1. SrMgGe [Pnma, orthorhombic], As_{Ge} defect: r2SCAN with HSE06 band edges (remark: further charges may be stable) transition level above valence band (+1/0) 0.39 eV, transition level below conduction band (+1/0) 0.01 eV
2. ordered In1.75Ga0.25O3 [C2/c, monoclinic], V_{In}⁰ defect, lattice site 4e, (x, y, z) = (0, 0.22, 0.25), at the In-rich chemical potential: r²SCAN unrelaxed formation energy 10.23 eV, change of net moment 1 μB
3. ScPdPtGa [F-43m, cubic], V_{Pd}⁰ defect, at the Pd-rich extreme: r²SCAN formation energy 0.43 eV
4. Ba2Si [Pnma], P on Si's site, in the growth that favours it most: r2SCAN with HSE06 band edges (remark: further charges may be stable) formation energy with Fermi level in mid gap -0.05 eV
5. Sr2YTaO6 [P21/c], Y vacancy: r2SCAN with HSE06 band edges (remark: further charges may be stable) unpaired electrons (charge +3) 0.00, unpaired electrons (charge +2) 1, unpaired electrons (charge +1) 0.00, unpaired electrons (charge -2) 1, unpaired electrons (charge -3) 0.00
6. Ag3VSe3S(0001) surface [R3m, rhombohedral], terminated by V over 3 Se, from the bulk band edges: HSE electron affinity 3.38 eV
7. ScAlN2 [Pmc21], (010) surface, ending in ScN over Al, from the bulk band edges: r²SCAN electron affinity 0.44 eV
8. Mg2CdS3 [Fdd2, orthorhombic], Cd_{Mg} defect, Wyckoff position 8a (0, 0, 0.5): r2SCAN with HSE06 band edges unpaired electrons (charge +1) 1, unpaired electrons (charge 0) 0.00
9. Ga2SiSe [I-42d, tetragonal], Se_{i} defect, in the growth regime where the defect forms most readily: r2SCAN with HSE06 band edges (remark: further charges may be stable) formation energy with Fermi level at valence band top (charge 0) 2.92 eV, formation energy with Fermi level at valence band top (charge -1) 4.57 eV, formation energy with Fermi level at valence band top (charge -2) 5.95 eV
10. Ba6Fe8S15 [I4/m], (110) surface, ending in S over Ba, from the bulk band edges: HSE ionization energy 4.66 eV
11. HfO2 [Pca21, orthorhombic], Sc_{Hf}-Y_{Hf} complex: r²SCAN (remark: the host may rearrange around Sc_Hf–Y_Hf(0)) binding energy (positive if they attract) (Sc_Hf(0) + Y_Hf(0) → Sc_Hf–Y_Hf(0)) 0.20 eV
12. Ge4Se3S [P-1], S vacancy: r2SCAN+rVV10 with HSE06 band edges transition level above valence band (+2/0) 0.36 eV, transition level below conduction band (+2/0) 1.09 eV, transition level above valence band (0/-1) 0.81 eV, transition level below conduction band (0/-1) 0.64 eV, transition level above valence band (-1/-2) 0.91 eV, transition level below conduction band (-1/-2) 0.54 eV
13. CuGa2AsS2 [I-4m2, tetragonal], C_{As} defect, in the growth regime where the defect forms most readily: r2SCAN with HSE06 band edges formation energy with Fermi level in mid gap 1.15 eV
14. B-Ta2O5 [C2/c, monoclinic], La_{Ta} defect: HSE (remark: further charges may be stable) transition level above valence band (+4/+2) 0.73 eV, transition level below conduction band (+4/+2) 3.98 eV, transition level above valence band (+2/0) 1.23 eV, transition level below conduction band (+2/0) 3.47 eV, transition level above valence band (0/-2) 1.68 eV, transition level below conduction band (0/-2) 3.02 eV
15. MgCr3(SO4)6 [R3], (10-11) surface, ending in 2 O over Mg, half a plane of O and S: r²SCAN work function 7.45 eV
16. LiMg4Os2H13 [P63/mmc, hexagonal], Zn_{Li} defect: HSE transition level above valence band (+1/-1) 3.52 eV, transition level below conduction band (+1/-1) 1.07 eV